Computed values

| formula | case | theory | result |
|---|---|---|---|
| intermediate in the aqueous cleavage of the Si-N bond of Si(CH3)3-NHSiH3 (a cluster model of SiCN) by two HF | 3 further explicit waters, etchant at 1 mol/L, its parts already together, associative path; at this point: adduct | B3LYP-D4/C-PCM | Si–N_LG distance (LG: leaving group) 2.295 Å; Si-F bond length (entering group) 1.798 Å; angle between the newly formed bond and the leaving-group bond 176 degrees |
| transition state 1 of Si-N bond cleavage in Si(OH)F2-NHSiH3, modelling silicon nitride, by H3PO4 with the H3O⁺ cation in water | 3 further explicit waters, etchant at 1 mol/L, its parts already together, associative path; at this point: Si-O forms | B3LYP-D4/C-PCM | Si–N_LG distance (LG: leaving group) 1.685 Å; magnitude of the imaginary frequency ν‡ 114 cm^-1; length of the forming Si–O bond 2.373 Å; bond angle between the attacking and departing groups 81 degrees |